a Si vacancy with added 4 H near the interface of SiO2 on Si(001) (model 3), 3.4 Å into the Si from interface 1
functional: DFT-r2SCAN
remark: one site in one model; includes a wider rearrangement of the stack; not checked against measurements
binding energy (positive if bound) relative to 4 free H atoms (Fermi level at the CBM of Si): 11.93 eV